Crystal & Case & Functional & Remark & Electron affinity (E_vac − bulk EC), higher-E_vac face [eV] & Depth of the bulk conduction band minimum below vacuum on the lower-vacuum-level side [eV] \\
\hline
a free-standing (110) film of 5 cation layers cut from monoclinic (P21/c) HfO2 & bare & HSE06 on r2SCAN+rVV10 geometries & not checked against measurements; the k-mesh can miss a band edge & 1.26 & 1.22 \\